DFT results

HSE predicts that BaZrN2 [P4/nmm, No. 129] has a ν of the strongest IR band at the HSE06 level of 402 cm^-1, a HSE06 IIR of the most intense line of 3584 km/mol per formula unit, a volume-normalized sum of all IR mode intensities calculated with HSE06 of 87.39 km/mol per Å³, a HSE06-calculated ratio of the strongest infrared line's strength to the summed strength of all lines of 57 % and a HSE06 maximum zone-center phonon frequency without the non-analytical term correction of 728 cm^-1.